| compound | symmetry | system | method | remark | result |
|---|---|---|---|---|---|
| zinc-blende AlAs | F-43m | C on As's site next to interstitial H, charge 0, atom: Al with 1 C at 2.02 Å and 3 As at 2.48 to 2.53 Å, 2.0 Å from the defect | PBEsol ΔSCF on r2SCAN geometries | such values missed their lab check, which had only other elements; one k-point can split like atoms by about 0.3 eV | core-level Al 2p binding-energy shift (relative to the perfect crystal) -0.06 eV |
| HBr/GaN(101̄0)-(NH₂,H) with one NH₂ on every top Ga and one H on every top N | - | undissociated, 1.01 molecules/nm² | r2SCAN+rVV10 | at best metastable, as a reacted form is lower in r2SCAN+rVV10 | deformation energy of the surface 0.01 eV; deformation energy of the adsorbate 0.00 eV; interaction energy of the deformed adsorbate and surface -0.28 eV; nonlocal dispersion term of the adsorption energy -0.13 eV; zero-point energy change on adsorption 0.04 eV; highest harmonic wavenumber of the adsorbate 2551 cm-1 |
| Bi_2/CoSi₂(111) (bare, Si-Co-Si-terminated) | - | most stable three-dimensional or standing geometry | r2SCAN+rVV10 | - | shortest Bi-Bi distance within the cluster 2.68 Å; shortest distance to a surface Co atom 2.56 Å; net Bader charge on the cluster 0.21 e; net Hirshfeld spin moment on the cluster 0.4 μB; adhesion energy against the free cluster frozen in this shape (positive if bound) 1.51 eV |
| the reaction Rh(CH2CHCH2)* + O* → Rh(CH2CHCH)* + OH* on Rh(100) | - | - | RPBE//rev-vdW-DF2 | this method puts whole depositions too far uphill | reaction energy (each species adsorbed separately) -0.24 eV |
| monoclinic zirconia | P2₁/c | Y(Zr)-Hᵢ complex, charge -1, spin 1/2, about C1 symmetry, nucleus: O with 4 Zr at 2.15 to 2.26 Å, 3.87 Å from the atom with the most spin | PBEsol on HSE06 geometries | this charge is never the stable one | isotropic ¹⁷O hyperfine coupling a 0.17 MHz; axial ¹⁷O hyperfine coupling b (A∥ = a + 2b) -2.77 MHz; quadrupole coupling eQVzz/h of ¹⁷O -0.54 MHz; net spin on the atom (in its Voronoi cell) 0.030 electrons |
| amorphous In-Ga-Zn oxide (In:Ga:Zn = 2:1:3) | - | Ga atom (bonded to 4 O; 2.90 Å from the defect) at an O vacancy holding two H (charge 0; as two H on metals; the missing O was bonded to 2 In and 2 Zn; nearest metals In at 2.2 Å, In at 2.2 Å, Zn at 2.4 Å, Zn at 3.1 Å and Zn at 3.1 Å) | HSE06 on r2SCAN geometries | such values missed their lab check; a learned potential made the glass | quadrupole coupling C_Q of ⁷¹Ga 19.9 MHz |
| gas-phase dissociation Y(NHMe)3⁺ → Y(NHMe)2 + NHMe⁺ (rearranged) | - | - | ωB97M-V//ωB97X-D3(BJ) | not checked against measurements | dissociation energy at 0 K 2.48 eV |
| gaseous C2F5CH2OH | - | name: 2,2,3,3,3-pentafluoro-1-propanol | G0W0@ωB97X-D3(BJ)//ωB97X-D3(BJ) | - | binding energy of occupied level 7 (counted from the highest, with levels of like energy grouped) 16.8 eV; binding energy of occupied level 8 (counted from the highest, with levels of like energy grouped) 17.3 eV; binding energy of occupied level 9 (counted from the highest, with levels of like energy grouped) 17.9 eV; binding energy of occupied level 10 (counted from the highest, with levels of like energy grouped) 19.5 eV; binding energy of occupied level 11 (counted from the highest, with levels of like energy grouped) 19.7 eV |